Simulation summary

1. Ta$_{2}$Ni$_{9}$Zn (space group No. 123): r2SCAN (remark: metallic, and in good metals electrons carry most of the heat) ratio of bulk modulus to shear modulus 2.09, compressional wave velocity 5.69 km s⁻¹, shear sound velocity 3.08 km s⁻¹, average speed of sound 3.44 km s⁻¹, Debye temperature (Θ$_{D}$) 451 K, κ$_{min}$ 1.3 W/mK